First-principles data

* Hg<sub>4</sub>Se<sub>3</sub>S (P3<sub>2</sub>21, #154): hybrid DFT (HSE06) theoretical E<sub>gap</sub> 1.6 eV
* CeSiO4 (I41/amd): hybrid DFT (HSE06) theoretical E<sub>gap</sub> 3.2 eV
* irarsite (IrAsS) (P213): DD-r2SCANH with spin-orbit coupling theoretical E<sub>gap</sub> 2.2 eV
* TbScS3 (Pnma): hybrid DFT (HSE06) (remark: 4f levels left out) theoretical E<sub>gap</sub> 2.7 eV
* potassium scandium double tungstate (C2/m, #12): hybrid DFT (HSE06) theoretical E<sub>gap</sub> 4.8 eV
* GaAlAsP (R3m, #160): evGW0 theoretical E<sub>gap</sub> 2.2 eV
* BaMg<sub>4</sub>Ag (Pmma, #51): DFT (r2SCAN) theoretical E<sub>gap</sub> 0.0 eV
* RbAlS<sub>3</sub> (Cc, #9): hybrid DFT (HSE06) theoretical E<sub>gap</sub> 3.5 eV